crystal; space group; case; functional; result
PbNi4Ca4; C2/m; -; DFT (LDA); density of states within about 0.2 eV of the Fermi level 0.665 states/eV per atom
AlCu4; R-3m; +5.4% shear strain between [0001] and [11-20]; DFT-PBEsol; "density of states within about 0.2 eV of the Fermi level 0.325 states/eV per atom; energy relative to the unstrained cell 5.781 meV/atom; shear stress 2.828 GPa"
Rh2CrCd; P4/mmm; -; r2SCAN-L; "density of states within about 0.2 eV of the Fermi level 0.928 states/eV per atom; mean Fermi velocity 3.755 10⁵ m/s"
VHf2Se3Te3; P3m1; on the lattice of Hf2TaSe3Te3; DFT-HSE06; "density of states within about 0.2 eV of the Fermi level 0.150 states/eV per atom; spin polarisation near the Fermi level 27.60 %; largest spin moment on one atom 1.834 μB"